Simulation summary

HISS+SOC predicts that LaAgZn2 (R-3m, no. 166) has a calculated band-gap energy of 0.00 eV. LDA gives BaSeBr (Immm, no. 71) a calculated band-gap energy of 1.49 eV. r2SCAN gives orthorhombic BeSiN2 (Pna21) (+1.6% biaxial strain in the (001) plane, other dimensions held) a calculated band-gap energy of 5.83 eV. HSE06 gives Nb2MoNi (P4/mmm) a calculated band-gap energy of 0.00 eV. HSE06 predicts that Sc2AlN3 (P-3m1) (-0.5% biaxial strain in the (0001) plane) has a calculated band-gap energy of 1.41 eV. HSE06 predicts that Nb6SbAl (Pm-3, no. 200) has a calculated band-gap energy of 0.00 eV. HSE06+D3(BJ) predicts that BiSbSSe2 (Cm) has a calculated band-gap energy of 0.83 eV. DD-RSH-CAM gives BeCd2O3 (Imm2, no. 44) a calculated band-gap energy of 2.85 eV. DD-RSH-CAM gives Sr2HfSe4 (Pbam, no. 55) a calculated band-gap energy of 2.22 eV. HSE12s predicts that 4H-zinc sulfide (at 5 GPa) has a calculated band-gap energy of 3.88 eV. In the lab, ZnS (4H, P63mc) at ambient pressure shows a band gap of 3.85 eV. LDA gives CaAg2Ge2 (I4/mmm, no. 139) a calculated band-gap energy of 0.00 eV. HSE06 predicts that NiCu2 (P-62m, no. 189) has a calculated band-gap energy of 0.00 eV. HSE06 gives Ca2IrPtN2 (Pmmm, no. 47) a calculated band-gap energy of 0.00 eV. evGW@r2SCAN predicts that Ge2BiSbSe5 (Cm, no. 8) has a calculated band-gap energy of 0.29 eV. B3LYP predicts that cuprite cuprous oxide has a calculated band-gap energy of 2.52 eV. As measured, Cu2O (Pn-3m) has a band gap of 2.0 eV (bulk). HSE06 predicts that Ir4P4Te3S (R3, no. 146) has a calculated band-gap energy of 1.66 eV.